Calculated properties

formula & space group & case & functional & remark & Fermi contact hyperfine parameter a of ¹¹⁵In [MHz] & axial component of the ¹¹⁵In hyperfine tensor, (A∥ − a$_{iso}$)/2 [MHz] \\
\hline
zinc-blende InP & F-43m & In on P's site, charge +1, spin 3/2, about Td symmetry, nucleus: In with 3 P at 2.54 Å and 1 In at 2.84 Å, 2.84 Å from the atom with the most spin, mean of 4 alike & DD-PBE0 on HSE06 geometries & the isotropic part lacks core polarization & 109 & 32.8 \\
bixbyite In$_2$O$_3$ & No. 206 & In-site Cr (CrIn), charge +2, spin 1/2, on the In site with 6 O at a mean 2.19 Å, about C2 symmetry, nucleus: In with 6 O at 2.16 to 2.33 Å, 3.73 Å from the atom with the most spin, mean of 2 alike & HSE06 hybrid DFT & the isotropic part lacks core polarization & 15.2 & 0.66 \\